Formula; Space group; Case; measured; Method; Hole conductivity effective mass (directional harmonic mean) [mₑ]
24R-SiC; R3m; -3% biaxial strain in the (0001) plane; unstrained SiC (alpha, wurtzite, P63mc): hole mass = 1 m_e (300 K); optB88-vdW; 0.769